DFT results

Within r2SCAN+rVV10, Co3Ta4Se12 (space group P-1) is found to have a me* (4° from [100]) of 0.18 m₀, an electron effective mass m* along a direction tilted 2° from the reciprocal axis b* of 1.2 m₀ and an effective mass of electrons at an angle of 3° to the normal of the ab plane of 4.3 m₀. Cd2PCl (space group I-42d) was studied in r2SCAN+rVV10, where its ab-plane effective electron mass equals 0.17 m₀ and its electron effective mass me* along the c direction equals 0.19 m₀. kukharenkoite Ba2CeC3O9F was studied in r2SCAN+U, where its electron effective mass me* along the b direction equals 25 m₀. Rb2ZrP2O8 (space group P-3) was studied in DFT (r2SCAN), where its ab-plane effective electron mass equals 2.2 m₀. Within DFT (r2SCAN), PmTb3N4 (space group P2/c) is found to have an electron effective mass me* along the b direction of 0.16 m₀, an electron effective mass along [101] of 0.16 m₀ and an electron effective mass along [10−1] of 0.19 m₀. Within DFT (r2SCAN), K5Mo4O14F (space group C2/c) is found to have an effective mass of electrons at an angle of 2° to the normal of the ab plane of 9.1 m₀, an electron effective mass me* along the b direction of 12 m₀ and a me* (2° from [100]) of 18 m₀. C26H30N4S4 (space group P-1) was studied in r2SCAN+rVV10, where its electron effective mass me* along the c direction equals 1.6 m₀ and its electron effective mass me* (19° off the b-axis) equals 28 m₀. Within r2SCAN+rVV10, SiTe2 (space group P21/c) is found to have an effective mass of conduction electrons along a direction inclined 10° to the reciprocal lattice vector a* of 0.52 m₀, an electron effective mass me* along the b direction of 0.72 m₀ and an effective electron mass at 10° to the c direction of 0.94 m₀.